Simulation summary

BiNiF₆ (P312, No. 149); r²SCAN+U; sizes of spin moments (with spin-orbit coupling, Ni): 1.65 μB; net spin moment (with spin-orbit coupling): 1.08 μB per formula unit
AmAt₃ (R3̄, No. 148); r²SCAN+rVV10; sizes of spin moments (with spin-orbit coupling, Am): 6.11 μB; net spin moment (with spin-orbit coupling): 6.08 μB per formula unit
PuGa₄ (Imma, No. 74); r²SCAN; sizes of spin moments (with spin-orbit coupling, Pu): 4.76 μB
CrMnAu₂ (I4̄m2, No. 119); r²SCAN; sizes of spin moments (with spin-orbit coupling, Cr): 3.68 μB; sizes of spin moments (with spin-orbit coupling, Mn): 4.09 μB; net spin moment (with spin-orbit coupling): 0.14 μB per formula unit